First-principles data

| crystal | symmetry | functional | result |
|---|---|---|---|
| Mg2NiCu | Fm-3m | r²SCAN | calculated band gap 0.0 eV |
| Ta3BaSe6 | No. 193 | r2SCAN+rVV10 | nearest neighbours (Ta–Se) 2.59 Å; nearest neighbours (Ba–Se) 3.20 Å |
| SnAg2BaSe2S2 | No. 5 | r2SCAN+rVV10 | field gradient Vzz (Ag) -14.0 ×10²¹ V/m²; field gradient's asymmetry (Ag) 0.54; field gradient Vzz (Ba) -2.81 ×10²¹ V/m²; field gradient's asymmetry (Ba) 0.33; quadrupole coupling size (Ba) 16.0 MHz; highest NQR line (Ba) 8.17 MHz |
| C21H17AsO | No. 4 | r2SCAN+rVV10 | electron mass (along b) 2.1 m_e |
| RbPH2Cl8 | No. 2 | r2SCAN+rVV10 | distance to the next valence band 0.09 eV |
| BiPbIO6 | No. 149 | r2SCAN shifted to the HSE06 gap + spin-orbit coupling | refractive index at long wavelengths 2.21; electronic permittivity 4.89; refractive index at 589 nm 2.33; birefringence at long wavelengths 0.155; birefringence at 589 nm 0.184; Abbe number 12 |
| GdNaO2 | No. 141 | r²SCAN | mean Bader basin volume (Na) 8.2 Å³; mean Bader basin volume (Gd) 14.9 Å³; mean Bader basin volume (O) 16.8 Å³ |
| AlIn3Sc12 | No. 123 | r²SCAN | resistivity times mean free path along worst axis 29.4 ×10⁻¹⁶ Ω m²; spin polarisation of current 29 % |
| Ga2MgBa8 | No. 44 | r²SCAN | volume 46 Å³ per atom |
| Al3Au5Y2 | No. 36 | r²SCAN | states at the Fermi level per eV per atom of its element (Y 4d) 0.70; states at the Fermi level per eV per atom of its element (Au 5d) 0.092; states at the Fermi level per eV per atom of its element (Al 3p) 0.45 |
| Sn2In2RbBr7 | No. 44 | r2SCAN+rVV10 shifted to the HSE06 gap | calculated onset above band gap 0.00 eV; onset of direct absorption at 10 per μm 2.29 eV; direct absorption at 589 nm 5.6 per μm; efficiency of an ideal solar cell 0.5 μm thick by direct absorption 24.1 % |
| Nb3PdCu | I4mm | r²SCAN | permittivity at 633 nm (ε1) 3.9; permittivity at 633 nm (ε2) 30 |
| Zr5In4Al | P4/mmm | r²SCAN | nearest neighbours (Zr–Al) 2.97 Å; nearest neighbours (In–In) 3.12 Å; nearest neighbours (Zr–Zr) 3.12 Å |
| SnTl2K2O6 | No. 12 | r²SCAN | hole mass (along b) 1.8 m_e; hole mass (at 7° from the normal to the bc plane) 7.4 m_e; hole mass (at 7° from c) 31 m_e |
| Co3Ni | Pmmn | r²SCAN | magnetic moment 1.5 μB per atom |
| EuBa2Cl7 | No. 14 | r2SCAN+rVV10 | calculated least direct gap 0.26 eV |